First-principles data

HSEsol gives rhombohedral AlBiO3 (uniaxial strain ε = +2.4% along [0001]) a calculated smallest direct gap of 4.255 eV. HSE06@PBE gives an isolated sheet of Hf3SeS5 a calculated smallest direct gap of 2.691 eV.